{"compound": "Rh4NiZn", "space_group": "C2/m, #12", "system": "(010) surface plane, 15.7 Å thick film", "method": "PET-OMat-S (machine-learned potential)", "specific surface energy [J/m^2]": 2.33}
{"compound": "LaPdCuSn2", "space_group": "P4/nmm, #129", "system": "(100) surface plane, 6.7 Å thick film", "method": "DFT (r2SCAN)", "specific surface energy [J/m^2]": 1.12}
{"compound": "Mo2Ru3Ni", "space_group": "P-6m2", "system": "(11-20) surface, 6.8 Å film", "method": "DFT (PBEsol)", "specific surface energy [J/m^2]": 2.89}
{"compound": "AlSb", "space_group": "P42/mnm, #136", "system": "(110) surface plane, 13.3 Å thick film", "method": "DFT (PBEsol)", "specific surface energy [J/m^2]": 0.65}